{"compound": "La5Ni2PtGa2Si3BrF", "space_group": "P-3m1", "method": "r2SCAN+rVV10", "average volume per atom [Å³ per atom]": 22.4}
{"compound": "rhombohedral holmium(III) sulfide(0001)", "space_group": "R3̄c", "method": "r2SCAN meta-GGA", "remark": "4f levels left out", "IP [eV]": 7.65}